DFT results

crystal & space group & case & functional & calculated direct band gap [eV] & experimental value \\
\hline
Ca2SnO4 & Pbam, No. 55 & - & LDA & 2.792 & band gap 5.05 eV \\
θ-Al2O3(110) surface & - & 5.7-Å-thick slab & PBEsol & 3.841 & bulk Al2O3 (sapphire, R-3c): band gap 9.0 eV \\
LaYO3 & P3m1 & - & PBE0@PBE & 7.072 & - \\
InAlAsP & P3m1 & - & r²SCAN & 1.703 & - \\
CsRbSnF6 & P3m1 & (11-20) surface, 12.4 Å film & HSE06 & 7.355 & - \\
Ge2SiP3 & Cm, No. 8 & two-dimensional crystal, 1 layer thick & PBE+D3(BJ) & 1.784 & - \\
SrBi2O6(11-20) surface & P-31m, No. 162 & 5.6-Å-thick slab & r²SCAN & 1.409 & - \\
GeO2 & - & (0001) film, about 10 Å thick & r2SCAN+D3(BJ) & 3.914 & - \\
orthorhombic LaTaO4 & - & - & HSE06@PBE & 5.360 & - \\
Ca3S2Se & P-6m2 & (11-20) surface, 4.0 Å film & PBEsol & 2.798 & - \\
InGaAlN3 & P3m1 & (11-20) surface, 9.9 Å film & HSE06@PBE & 1.971 & - \\
GaS & P63mc, No. 186 & two-dimensional crystal, 1 layer thick & PBE0@PBE & 4.325 & bulk GaS (P63/mmc): smallest direct gap 2.8 eV (298 K, approximate one-photon absorption edge) \\
ordered AlP0.5As0.5(11-20) surface & R3m, No. 160 & 9.9-Å-thick slab & HSE06 & 1.820 & - \\
ScInAlN3(11-20) surface & P3m1, No. 156 & 9.4-Å-thick slab & PBE & 0.384 & - \\
GaNbO4(001) surface & C2/m, No. 12 & 12.6-Å-thick slab & r²SCAN & 3.990 & - \\
Li2SnN2 & P-3m1, No. 164 & - & PBE & 2.025 & - \\
SnGe2O6(001) surface & C2/c, No. 15 & 8.0-Å-thick slab & PBEsol & 1.079 & - \\
ordered Cd0.5Zn0.5Cl2 & P2/m, No. 10 & two-dimensional crystal, layer count 2 & PBE0@PBE & 6.034 & - \\
InGa2Al3As6(010) surface & Cm, No. 8 & 12.2-Å-thick slab & WC & 1.307 & - \\
ordered Hf0.5Ti0.5O2(100) surface & P-421m, No. 113 & 9.4-Å-thick slab & PBEsol & 3.022 & - \\
Mg5ZnO6 & Cmmm, No. 65 & - & HSE06 & 5.649 & - \\
Ge & P43212 & (001) surface, 5.3 Å film, hydrogen-capped & HSE06@PBE & 2.581 & - \\
ZnSiN2(11-20) surface & P3m1, No. 156 & 7.6-Å-thick slab & HSEsol & 2.305 & - \\
Sc2TiSiO7 & Cm, No. 8 & - & PBE & 4.094 & - \\
ordered Cs0.5Na1.5O(100) surface & C2/m, No. 12 & 13.4-Å-thick slab & PBEsol & 1.318 & - \\
SbAsI6 & R3, No. 146 & - & r2SCAN+rVV10 & 2.142 & - \\
ScLuO3 & - & (001) film, about 12 Å thick (on the ordered crystal's own axes), with Se for the outermost O & rVV10 & 0.469 & - \\
In2AlP3(11-20) surface & P3m1, No. 156 & 8.2-Å-thick slab & PBE & 1.570 & - \\
Al2NP & P3m1 & - & HSE06 & 0.230 & - \\
ordered Mg0.5Zn0.5S0.5Se0.5 & R3m, No. 160 & - & r²SCAN & 2.321 & - \\
Sr2MgH6 & P-3m1 & - & r2SCAN+D4 & 3.717 & - \\
GaVS4 & Cmcm, No. 63 & - & HSE06 & 1.410 & - \\